DFT results

| compound | space group | system | functional | remark | result |
|---|---|---|---|---|---|
| hexagonal ruthenium | P6₃/mmc, hexagonal | complex of an interstitial C atom and a substitutional P_Ru defect, supercell, N_sites = 96 | r²SCAN | not checked against measurements; the interaction reaches far, so further shells and periodic images may matter; only an order of magnitude, with no vibrational entropy | equilibrium log₁₀[c_pair/(c_1 c_2)] in dilute solution at 100 °C (c_1 and c_2 for unpaired atoms, all concentrations per host atom) 6.1; equilibrium log₁₀[c_pair/(c_1 c_2)] in dilute solution at 400 °C (c_1 and c_2 for unpaired atoms, all concentrations per host atom) 3.7 |
| MFM capacitor at 0 V (ferroelectric: tetragonal P4mm BaTiO₃ (001), both electrodes: Fe (001)) | - | 16 cation planes thick, ending in TiO2 below and BaO above, bcc Fe strained to fit the film, abrupt single-domain model, polarized away from the top interface | HSE06 band edges on the r²SCAN+rVV10 line-up | this method missed its lab check; carriers spilled into the film in r2SCAN+rVV10, so barriers and fields reflect a pinned band edge, not the interface | conduction-band offset from the electrode Fermi level (P away from the interface) 0.25 eV; Φ_n (P pointing toward the interface) 0.27 eV; hole barrier height for polarization directed away from the interface 3.08 eV; hole SBH at the interface on the head side of the polarization vector 3.06 eV |
| bare Al(111) surface | - | ordered monolayer of the carboxylic acid C13H23F3O2 (R-COOH → RCOO* + ½ H2, R = 12,12,12-trifluorododecyl), 2-molecule cell, 4.15 molecules/nm² | BEEF-vdW on rev-vdW-DF2 geometries | not checked against measurements | φ (uncoated substrate) 4.27 eV |
| SiH₃SiH₂ adsorbed on silicon-terminated Mo₃Si(110) after deposition of 8.9 at./nm² of silicon | - | lateral cell area: 1.35 nm² | optB88-vdW//rev-vdW-DF2 | the same calculation in rev-vdW-DF2 missed its lab check on clean surfaces; an adsorbate has partly split | ΔE_ads relative to the clean surface (positive = weaker adsorption) 0.78 eV |
| alpha-quartz silica | - | tin on the silicon site adjacent to hafnium on the silicon site, charge -1, spin 1/2, about C1 symmetry, nucleus: Sn with 4 O at 1.99 to 2.06 Å, part of the defect and with the most spin | DD-PBE0 on HSE06 geometries | a lower, rearranged state exists | Voronoi spin population of the atom 0.478 electrons |
| monoclinic HfO2 | P21/c | Ta on Hf's site next to interstitial H, net spin 1 μB at charge +1 and 0 μB at charge 0, in a metastable form at charge +1 | HISS | one charge is never the lowest (negative U); a lower electronic state was found; the host also self-traps holes; such values missed their lab check | vertical PL energy, valence band hole captured by the defect at q = 0 1.12 eV |
| 4H-silicon carbide | P6₃mc, hexagonal | oxygen interstitial defect adjacent to a silicon-on-carbon antisite defect, C k-site, spin moment 0 μB at q = +2, 1 μB at q = +1, not the ground-state structure at q = +2 but a metastable one | r²SCAN | one charge is never the lowest (negative U); such barriers missed their lab check, and real ones can be far lower | height of the crossing point above the initial-state minimum in the configuration coordinate diagram, hole capture at q = +1 0.02 eV; ΔE_b for h⁺ capture (Marcus), initial charge state +1 0.00 eV |
| V_O defect in amorphous In-Mg-Zn oxide, In/Mg/Zn = 3/1/2 | - | - | HSE06 | a learned potential made the glass; not checked against measurements | standard deviation over sites of the lowest single-hop vacancy migration barrier, charge +2 0.31 eV |